Computed values

Within r²SCAN, zinc replacing magnesium (Zn_Mg) in tetragonal GaAuMg2Sr (I4mm) (1 in 10) is found to have a density of states within about 0.4 eV of the Fermi energy of 0.537 states/eV per atom.

Within HSE06, a neutral yttrium antisite on the gallium site (Y_Ga) in trigonal Sn2Ga3NiY3 (P31m) (27-atom cell) is found to have a density of states within about 0.4 eV of the Fermi energy of 0.388 states/eV per atom.

Within r²SCAN, a (110) slab of cubic InCuPdHf (F-43m) (11.3 Å film) is found to have a density of states within about 0.2 eV of the Fermi energy of 0.508 states/eV per atom.

rhombohedral Zn3Mg2S3Te2 (R3m) was studied in PBEsol, where its θ_D from the mean sound velocity equals 264.2 K.